Computed values

1. Si0.5Ge0.5(100) (2×1), H-capped on every dimer atom, with 6.5 nm⁻² of extra O added, recoil ejection of O from the surface, O bonded to 2 Si atoms of the slab and 1.21 Å lower than the highest atom, initial velocity along the outward normal, 1.22 nm² supercell, T = 0 K: r²SCAN (remark: not checked against measurements) energy required to fully detach neutral O without re-optimisation of any atomic positions 9.05 eV
2. bare bixbyite In2O3(111), recoil ejection of In from the surface, In bonded to 5 O atoms of the slab and 0.87 Å lower than the highest atom, initial velocity along the outward normal, 1.78 nm² supercell, T = 0 K: HSE06 on r2SCAN geometries (remark: not checked against measurements) energy required to fully detach neutral In without re-optimisation of any atomic positions 11.83 eV
3. initially clean Si(100)-p(2×2) (asymmetric dimers) with 5.1 Br/nm² added, recoil ejection of SiBr from the surface, whole SiBr group kicked along the outward surface normal, 3 Si–Si bonds to the surface, group's Si atom 2.10 Å below the topmost atom, 1.18 nm² cell, 0 K: PBEsol on r2SCAN geometries (remark: the same calculation in r2SCAN missed its lab check on differences between elements' cohesive energies) E_removal (neutral SiBr to infinite separation, unrelaxed) 6.00 eV
4. amorphous HfO2 with 6.7 OH per nm², then modified (OH replaced by F: 1.7 per nm²), recoil ejection of HfF from the surface, kick along the outward normal to the group HfF as a whole, which has 5 Hf-O bonds to the surface and whose Hf lies 3.22 Å below the highest atom, 1.19 nm² cell at 0 K: r²SCAN (remark: not checked against measurements; a learned potential made the glass) E_removal (neutral HfF to infinite separation, unrelaxed) 19.77 eV
5. non-crystalline Al2O3 with OH, rearranged, then with added HF at an areal density of 0.9 nm⁻², recoil ejection of AlF(OH) from the surface, center-of-mass impulse on AlF(OH) along the outward normal, with its Al atom 2.05 Å below the highest atom and 2 Al-O bonds to the substrate, cell area 1.11 nm², T = 0 K: RPBE on r2SCAN geometries (remark: not checked against measurements; a learned potential made the glass) E_removal (neutral AlF(OH) to infinite separation, unrelaxed) 7.03 eV
6. initially clean Cu(111) with 9.1 O atoms added per nm², recoil ejection of O from the surface, topmost O, bonded to 3 Cu atoms of the slab, initial velocity along the outward normal, 0.66 nm² supercell, T = 0 K: RPBE on r2SCAN geometries (remark: the same calculation in r2SCAN missed its lab check on differences between elements' cohesive energies) energy required to fully detach neutral O without re-optimisation of any atomic positions 5.68 eV
7. adsorbate-free monoclinic ZrO2(001) surface after reconstruction, recoil ejection of O from the surface, O bonded to 3 Zr atoms of the slab and 1.62 Å lower than the highest atom, initial velocity along the outward normal, 1.07 nm² supercell, T = 0 K: PBEsol on r2SCAN geometries (remark: not checked against measurements) energy required to fully detach neutral O without re-optimisation of any atomic positions 9.87 eV
8. initially bare cubic TaN(100), then modified (added F: 10.4 per nm²), recoil ejection of F from the surface, momentum imparted along the outward normal to the topmost atom, F, held to the surface by 1 F-Ta bond, 0.77 nm² surface cell at 0 K: RPBE on r2SCAN geometries (remark: not checked against measurements) energy required to fully detach neutral F without re-optimisation of any atomic positions 5.52 eV
9. initially clean Mo(100) with 1.3 F atoms added per nm², recoil ejection of F from the surface, topmost F, bonded to 2 Mo atoms of the slab, initial velocity along the outward normal, 0.79 nm² supercell, T = 0 K: RPBE on r2SCAN geometries (remark: the same calculation in r2SCAN missed its lab check on differences between elements' cohesive energies) energy required to fully detach neutral F without re-optimisation of any atomic positions 5.14 eV
10. clean (110) surface of InP, recoil ejection of P from the surface, P atom held by 3 P-In bonds to the surface, 0.01 Å below the outermost atom, recoil direction 25° from the outward normal with random open azimuth, 1.47 nm² cell, 0 K: r²SCAN (remark: not checked against measurements) energy required to fully detach neutral P without re-optimisation of any atomic positions 5.42 eV
11. initially clean W(110) with 14.2 H atoms added per nm², recoil ejection of H from the surface, topmost H, bonded to 3 W atoms of the slab, initial velocity along the outward normal, 0.85 nm² supercell, T = 0 K: r²SCAN (remark: this method missed its lab check on differences between elements' cohesive energies) energy required to fully detach neutral H without re-optimisation of any atomic positions 3.13 eV
12. α-cristobalite SiO2(101) with 4.9 single silanols per nm², then modified (added HCl: 0.6 per nm²), recoil ejection of H2O from the surface, kick along the outward normal to the group H2O as a whole, which has no covalent bonds to the surface and whose O lies 0.34 Å below the highest atom, 1.63 nm² cell at 0 K: r²SCAN (remark: not checked against measurements) E_removal (neutral H2O to infinite separation, unrelaxed) 0.70 eV
13. initially bare amorphous InGaZnO4, with O replaced by 2 F at 7.7 per nm², recoil ejection of In from the surface, θ = 0° kick along the outward normal to In, anchored by 2 In-O and 4 In-F bonds, 1.78 Å below the highest atom, 1.16 nm² cell, 0 K: RPBE on r2SCAN geometries (remark: not checked against measurements; a learned potential made the glass) energy required to fully detach neutral In without re-optimisation of any atomic positions 11.73 eV